{"formula": "a-InGaZnO₄ at a low density of 5.53 g/cm³", "case": "O atom (bonded to 3 Ga at 1.88 to 1.92 Å), quenched structure 7, no defects", "xc": "r2SCAN with semicore states", "remark": "such values missed their lab check; a learned potential made the glass", "¹⁷O quadrupolar coupling constant C_Q [MHz]": 5.47}